Computed values

compound & case & functional & remark & result \\
\hline
bilayer of MoSiGeN4 (N-Si-N-Mo-N-Ge-N from the bottom) on WSi2N4 midway between AbBcBbA BcCaCcB and AbBcBbA CaAbAaC stacking & sites lettered from the bottom, anions in capitals, strained to a common lattice & LDA & not checked against measurements & total energy relative to AbBcBbA BcCaCcB stacking 10.78 meV per unit cell; van der Waals gap (distance between facing atomic planes) 3.101 Å; ΔV (top vacuum − bottom vacuum) -563.4 mV \\
a bilayer of MoSiGeN4 (N-Si-N-Mo-N-Ge-N from the bottom) in AbBcBbA CaAbAaC stacking & sites lettered from the bottom, anions in capitals & rev-vdW-DF2 & not checked against measurements & total energy relative to AbBcBbA BcCaCcB stacking -5.54 meV per unit cell; van der Waals gap (distance between facing atomic planes) 2.919 Å; ΔV (top vacuum − bottom vacuum) -1201.3 mV; ω_shear (rigid layers) 17.6 cm^-1; out-of-plane rigid-layer mode frequency 29.3 cm^-1 \\
WSi₂N₄ homobilayer, layers parallel, in the stacking midway between AbBcBbA BcCaCcB and AbBcBbA CaAbAaC & at +4% biaxial strain, sites lettered from the bottom, anions in capitals & rev-vdW-DF2 & not checked against measurements & total energy relative to AbBcBbA BcCaCcB stacking 16.21 meV per unit cell; van der Waals gap (distance between facing atomic planes) 3.076 Å \\
a parallel bilayer of MoSi2N4 midway between AbBcBbA BcCaCcB and AbBcBbA CaAbAaC stacking & at +4% biaxial strain, sites lettered from the bottom, anions in capitals & LDA & not checked against measurements & total energy relative to AbBcBbA BcCaCcB stacking 15.01 meV per unit cell; van der Waals gap (distance between facing atomic planes) 3.074 Å \\